Computed values

[PBEsol] Li2CsCl3 (Cmcm), Zn_Li, sublattice concentration 1/8: M_tot per cell = 1 Bohr magnetons, maximum atom-resolved spin moment = 0.325 Bohr magnetons
[PBEsol+U] Ti2ZrHfO8 (Cmm2), vanadium dopant on a Ti site (site 1 of 2), x_V = 12.5%: M_tot per cell = 0.999 Bohr magnetons, maximum atom-resolved spin moment = 1.004 Bohr magnetons